First-principles data

According to RPBE, the orthorhombic Pt3Sc2Si5 (010) surface (Cmc2_1) has a carbon adsorption energy calculated with the RPBE functional of 2.31 eV.
At the HSE06 level, Sr6YGa(BO3)6 (R-3) shows a theoretical energy gap of 6.46 eV.
At the r2SCAN level, the cubic AlTi3C4 (100) surface (Pm-3m) (remark: on the TiAlC2 side of (100), with the saddle 0.32 eV below the gas) shows a ΔE‡_diss from H2O(g) (r²SCAN) of 0.00 eV.
At the r2SCAN+U level, the neutral point defect V(Ni) in rhombohedral NiMg3O4 (R-3m) (Ni-rich limit) shows an E_f of 4.50 eV.
According to r2SCAN, CaIrIn (Pnma) has an E_f of -0.53 eV atom⁻¹.
At the r2SCAN+rVV10 level, the (110) surface of ScPt2Si (Cmcm) shows a WF of 3.17 eV.
According to rev-vdW-DF2, AlAsO3 (R-3) has a volume of 12.7 Å^3/atom.
According to r2SCAN, monoclinic ZrHf3O (Cm) has an incompressibility of 139 GPa.
According to r2SCANh, orthorhombic Ti7InO16 (Immm) has an E_f of -3.05 eV atom⁻¹.
At the r2SCAN level, trigonal Al2Ti4CN (P-3m1) shows a net magnetization of 0.00 Bohr magnetons per atom.
According to r2SCAN, the orthorhombic InBi3O7 (100) surface (C222_1) (remark: perhaps lowered by a distortion) has a surface energy per unit area of 0.64 J m⁻².
At the HSE06 level, monoclinic Zn2SeO5 (C2/c) shows a theoretical minimum direct band gap of 2.76 eV and a theoretical band gap in the presence of spin-orbit coupling of 2.64 eV.
At the r2SCAN level, monoclinic scandium tantalate (C2/c) shows an electronic contribution to the dielectric constant of 4.89, a lowest Γ-point optical vibrational wavenumber of 106 cm-1 and a frequency of the highest optical mode at the Γ point (LO–TO splitting included) of 828 cm-1.
According to r2SCAN, monoclinic Ga7MnAg8O16 (C2/m) (remark: the magnetic order is undecided) has a largest atomic magnetic moment of 3.32 Bohr magnetons, a net magnetization of 0.12 T, an absolute DOS spin polarization at EF of 62 % and an E(lowest non-FM order) − E(FM) of 0.0 meV per magnetic atom.
According to r2SCAN, YMgPd (P-62m) has a volume of 21.7 Å^3/atom.
At the r2SCAN level, BiPt2O4 (P-1) (remark: the magnetic order is undecided) shows a net magnetization of 0.00 Bohr magnetons per atom.